a two-atom system of uncharged Zn and Se in free space (lowest electronic state found, head-on collision, by centre-of-mass energy) was studied in scalar-relativistic Hartree-Fock (remark: not checked against measurements), where its apsis of the collision at 1 eV equals 1.935 Å, its apsis of the collision at 3 eV equals 1.755 Å, its apsis of the collision at 10 eV equals 1.520 Å, its apsis of the collision at 30 eV equals 1.274 Å, its apsis of the collision at 100 eV equals 1.008 Å and its apsis of the collision at 300 eV equals 0.800 Å. an isolated pair of neutral Na and Se atoms (lowest electronic state found, head-on collision, by centre-of-mass energy) was studied in scalar-relativistic r²SCAN (remark: not checked against measurements), where its apsis of the collision at 1 eV equals 1.831 Å, its apsis of the collision at 3 eV equals 1.701 Å, its apsis of the collision at 10 eV equals 1.457 Å, its apsis of the collision at 30 eV equals 1.169 Å, its apsis of the collision at 100 eV equals 0.890 Å and its apsis of the collision at 300 eV equals 0.676 Å. a two-atom system of uncharged Co and Ir in free space (lowest electronic state found, head-on collision, by centre-of-mass energy) was studied in scalar-relativistic CCSD(T) (remark: not checked against measurements; lacks spin-orbit coupling, which matters here; less sure, as one determinant describes the pair poorly), where its apsis of the collision at 1 eV equals 1.722 Å, its apsis of the collision at 3 eV equals 1.653 Å and its apsis of the collision at 10 eV equals 1.495 Å. Within scalar-relativistic Hartree-Fock, a two-atom system of uncharged Ge and Hf in free space (lowest electronic state found, head-on collision, by centre-of-mass energy) (remark: not checked against measurements) is found to have an apsis of the collision at 300 eV of 0.888 Å, an apsis of the collision at 1000 eV of 0.662 Å and an apsis of the collision at 3000 eV of 0.4854 Å. Within scalar-relativistic CCSD(T), a two-atom system of uncharged B and Pd in free space (lowest electronic state found, head-on collision, by centre-of-mass energy) (remark: not checked against measurements) is found to have an apsis of the collision at 1 eV of 1.329 Å, an apsis of the collision at 3 eV of 1.274 Å, an apsis of the collision at 10 eV of 1.153 Å, an apsis of the collision at 30 eV of 0.990 Å, an apsis of the collision at 300 eV of 0.588 Å and an apsis of the collision at 1000 eV of 0.3848 Å. a two-atom system of uncharged Zr and Re in free space (lowest electronic state found, head-on collision, by centre-of-mass energy) was studied in scalar-relativistic r²SCAN (remark: not checked against measurements; r2SCAN's free Zr atom has a configuration that isn't the lowest in CCSD(T); lacks spin-orbit coupling, which matters here), where its apsis of the collision at 1 eV equals 1.693 Å, its apsis of the collision at 3 eV equals 1.639 Å, its apsis of the collision at 10 eV equals 1.525 Å, its apsis of the collision at 30 eV equals 1.370 Å and its apsis of the collision at 100 eV equals 1.153 Å. a two-atom system of uncharged Cl and Tl in free space (lowest electronic state found, head-on collision, by centre-of-mass energy) was studied in scalar-relativistic MP2 (remark: not checked against measurements), where its apsis of the collision at 300 eV equals 0.858 Å and its apsis of the collision at 1000 eV equals 0.620 Å. a two-atom system of uncharged F and Cr in free space (lowest electronic state found, head-on collision, by centre-of-mass energy) was studied in scalar-relativistic r²SCAN (remark: not checked against measurements), where its apsis of the collision at 1000 eV equals 0.3868 Å and its apsis of the collision at 3000 eV equals 0.2396 Å.